First-principles data

- Al2TiV2O10 in P-1: r2SCAN+U density 3.62 g/cm³, energy above competing phases 57 meV/atom
- SiTe in Cmc21: HSE06 complexity factor of the holes in HSE06 2.9, hole mass in HSE06, in the lightest direction 0.31 mₑ, hole mass in HSE06, in the heaviest direction 2.16 mₑ, least vertical distance from the holes' band to the next, near its edge, in HSE06 0.44 eV, assured complexity factor of the holes in HSE06 2.8, assured density-of-states mass of the holes in HSE06 1.24 mₑ
- Zn₆ScHfN₆ in P3̄m1, No. 164: r2SCAN least plasma energy over polarisations 1.31 eV, ratio of the second-greatest to the greatest of the three principal plasma energies 1, share of sunlight that a flat surface absorbs 74 %, transmittance of daylight through a film 10 nm thick 78 %, plasmonic quality −ε1/ε2 at 633 nm 0.00, reflectance at 633 nm 19 %
- Cs₂BaIr in Cmcm, No. 63: optB86b-vdW magnetic moment 0.00 μB per atom
- ordered Zr₁.₇₅Ti₀.₂₅Ni in Imma, No. 74: r2SCAN magnetic moment 0.00 μB per atom
- LaTa₃O₆ in P6₃22, No. 182, gap: HSE06, wavelength: 589, thickness: 500: an independent-particle absorption spectrum (r2SCAN, shifted to HSE06's gap) calculated height of the onset of absorption above the band gap 0.51 eV, refractive index at 589 nm 2.96, birefringence at 589 nm 0.866
- MgIrIn in P42/mmc: r2SCAN bulk modulus 112 GPa
- W2MnB2 in Immm: r2SCAN density 14.03 g/cm³, cohesive energy 6.68 eV/atom, states at Fermi level 0.458 per eV per atom
- Sr₂CuO₃ in Immm, No. 71: r2SCAN+U shear modulus 61 GPa, Young's modulus 154 GPa
- Si₁₅C₁₂N₄ in I4̄3m, No. 217: r2SCAN reflectance at 58.4 nm by TDDFT 39.3 %, reflectance at 30.4 nm by TDDFT 0.84 %, depth of absorption at 58.4 nm by TDDFT 8.8 nm, depth of absorption at 30.4 nm by TDDFT 42.6 nm
- Y₃Au₃Sb₄ in I4̄3d, No. 220: HSE06 calculated least direct gap 1.10 eV
- LaAcAl₂O₆ (110) surface in P4/mmm, No. 123, another cut of the same face: r2SCAN (remark: may be polar) surface energy 4.41 J/m²
- double perovskite Sr₂AlTaO₆ (100) surface: r2SCAN surface energy 1.43 J/m²
- TiMo₂ (123̄1) surface in P3̄m1, No. 164: r2SCAN+rVV10 work function 3.94 eV
- Li2In3Ge3 in Imm2, (110) surface: PBEsol work function 3.87 eV
- FePd₄ (310) surface in I4/m, No. 87: r2SCAN surface energy 1.72 J/m²
- KNaSrHgSbAs in Pmc2₁, No. 26: r2SCAN bulk modulus 22 GPa
- O1-CoO2 in P-3m1: r2SCAN+U largest atomic moment 1.04 μB, magnetisation 0.00 T, lead of parallel spins over the best other order -18.4 meV per magnetic atom
- Na₃AgGeTe₄ in P4̄3n, No. 218: r2SCAN+rVV10 formation energy -0.55 eV per atom
- Mg₂GeO₄ in Imma, No. 74: r2SCAN magnetic moment 0.00 μB per atom
- MgGa₂SiAs₄ (110) surface in I4̄2m, No. 121: r2SCAN+rVV10 surface energy 0.84 J/m²
- Ag₂Sn₂Te₃ in R3̄m, No. 166: HSE06+D3 magnetic moment 0.00 μB per atom
- Ga₇GeAs₃S₄ in Pm, No. 6: r2SCAN+rVV10 calculated least direct gap 1.04 eV
- LiN₂ in R3̄m, No. 166, spin-orbit: if heavy: r2SCAN logarithmic mean energy of the phonons that couple 28.1 meV, London penetration depth without defects in r2SCAN, with any correction for spin-orbit coupling 60 nm, coherence length without defects in r2SCAN, with any correction for spin-orbit coupling 82 nm, spread of the superconducting gap over the Fermi surface in r2SCAN, with any correction for spin-orbit coupling 60 %, product of λ and the phonons' mean square energy in r2SCAN, with any correction for spin-orbit coupling 1117 meV²